Simulation summary

| crystal | symmetry | functional | unit cell dimension a [Å] | unit-cell parameter c [Å] | density ρ [g/cm3] | average nearest-neighbor distance ⟨d$_{NN}$⟩ [Å] | observed |
|---|---|---|---|---|---|---|---|
| InGaZnO$_4$ (indium gallium zinc oxide) | R3m, no. 160 | PBE | 3.361 | 26.15 | 6.114 | 2.012 | InGaZnO4 (R-3m): density = 6.1 g/cm³ (single crystal, epitaxial film, X-ray reflectivity) |